Formula; System; Functional; Remark; ET,vert(+1→0) − EV(InAs) [eV]; Relaxation energy after the vertical transition from charge +1 to 0 [eV]; ET,vert(0→+1) − EV(InAs) [eV]; Relaxation energy after the vertical transition from charge 0 to +1 [eV]; Configuration-coordinate difference ΔQ between the +1 and 0 charge states [amu^½ Å]
In substituting for As near the interface between HfO2 and In-terminated InAs(001); interface 1 (HfO2 on the upper cation-terminated (001) face of InAs), 8.2 Å into InAs, bonded to 4 In; HSE; "one site in one model; this method missed its lab check; includes rebonding"; 0.49; 0.26; -0.03; 0.26; 5.3